Computed values

| Crystal | Case | Functional | Remark | Carbon 1s core-electron binding energy shift (ΔCEBE) relative to the C site bonded to 3 H and one C in gaseous Al(C2H5)3 [eV] |
|---|---|---|---|---|
| dried amorphous SiO2, with strained, exposed Si and 1.4 free OH per nm² | C atom (in C2H5; bonded to 3 H and C) of reacted AlEt3 (split into C4H10Al (on O) and C2H5 (on Si)), coverage 0.69 per nm² | HSE06 ΔSCF on r²SCAN+rVV10 geometries | not checked against measurements; one small patch, and a learned potential made the glass; the surface is metastable, as it has a lower form; other products may be lower | 0.31 |